Simulation summary

Compound; Space group; Case; Functional; Remark; Result
In3Ga5Se6S2; P3m1; -1% biaxial strain in the (0001) plane; rev-vdW-DF2; -; "hole mass (harmonic mean over directions) 0.241 m_e; energy relative to the unstrained cell 1.748 meV/atom; mean in-plane stress, positive in tension -1.005 GPa"
spinel Cr2ZnS4; Fd-3m; -; r2SCAN; -; "hole mass (harmonic mean over directions) 1.973 m_e; largest spin moment on one atom 2.770 μB"
PdPtF8; C2; ε_[100] = +0.5%, uniaxial; PBEsol; doubtful; hole mass (harmonic mean over directions) 3.316 m_e
KRb2AsF6; Fm-3m; -; AM05; -; hole mass (harmonic mean over directions) 1.960 m_e
Au2CsCl3; Cmcm; -; PBEsol; doubtful; hole mass (harmonic mean over directions) 0.856 m_e
ordered MoS0.25Se1.75; P3m1; biaxial ε∥ = -2%, (0001) plane; GFN1-xTB (tight binding); -; hole mass (harmonic mean over directions) 1.609 m_e
ordered Hf0.8Zr0.2O2; C2/m; -; PBE; doubtful; hole mass (harmonic mean over directions) 0.732 m_e
CaSnTi2O6; Pmm2; -; PBE; -; hole mass (harmonic mean over directions) 1.214 m_e
ordered Sn0.5Si2.5N4; Pm; -; SCAN; -; hole mass (harmonic mean over directions) 1.217 m_e
In2GaBAs4; I-4; -1% biaxial strain in the (100) plane; PBEsol; -; "hole mass (harmonic mean over directions) 0.084 m_e; energy relative to the unstrained cell 1.781 meV/atom; mean in-plane stress, positive in tension -1.193 GPa"
Mg3Zn4O7; R3m; -1% biaxial strain in the (11-20) plane; PBE; -; "hole mass (harmonic mean over directions) 0.775 m_e; energy relative to the unstrained cell 1.765 meV/atom; mean in-plane stress, positive in tension -2.125 GPa"
Ba2ZrTiO6; Pmm2; -1.5% biaxial strain in the (001) plane; PBE; doubtful; hole mass (harmonic mean over directions) 1.341 m_e
K3As5O9; P31m; -; LDA; doubtful; hole mass (harmonic mean over directions) 1.952 m_e
ordered Ga0.5Al1.5O3; R3; -; LDA; -; hole mass (harmonic mean over directions) 1.727 m_e
InAl3P2As2; Pmm2; +0.8% uniaxial strain along [100]; PBE; -; "hole mass (harmonic mean over directions) 0.252 m_e; energy relative to the unstrained cell 0.472 meV/atom; uniaxial stress, positive in tension 0.815 GPa"
Cs2SnGeBr6; P4/m; +2.4% biaxial strain in the (100) plane, other dimensions held; PBE; -; hole mass (harmonic mean over directions) 0.063 m_e